formula  space group  theory  result
MgTeO4  Pbcn  r2SCAN meta-GGA  first-neighbor distance r(Te–O) 1.84 Å; first-neighbor distance r(Mg–O) 2.11 Å
Mn3FeN4  I-42m  r2SCAN meta-GGA  mean net atomic charge of Mn from Bader analysis 1.47 e; mean net atomic charge of Fe from Bader analysis 1.28 e; mean net atomic charge of N from Bader analysis -1.42 e
Mg3Au2Ge  P4/mmm  r2SCAN meta-GGA  imaginary part of the dielectric constant due to interband transitions at 0.5 eV 45; imaginary part of the dielectric constant due to interband transitions at 0.75 eV 41; imaginary part of the dielectric constant due to interband transitions at 1 eV 44; imaginary part of the dielectric constant due to interband transitions at 1.25 eV 31; imaginary part of the dielectric constant due to interband transitions at 1.5 eV 21; imaginary part of the dielectric constant due to interband transitions at 2 eV 7.5
RaLaFeO4  I4mm  r2SCAN+U  magnitude of the Fe spin magnetic moment with spin-orbit coupling 3.78 μ_B